First-principles data

## BiSbTe₃ [R3m, No. 160], two-dimensional (2D) nanosheet, 2-layer
PBE+D3 results
remark: doubtful
IP: 4.96 eV

## Mo2SeS3 [Cm], sheet, 1 layer
r²SCAN+rVV10 results
remark: doubtful
IP: 5.75 eV

## AlBAsSb [R3m], (11-20) surface, 7.8 Å film
DFT (LDA) results
IP: 4.82 eV

## ordered CdS₀.₅Se₀.₅ (112̄0) surface [P3m1, No. 156], film 6.3 angstroms in thickness
DFT (PBEsol) results
IP: 5.95 eV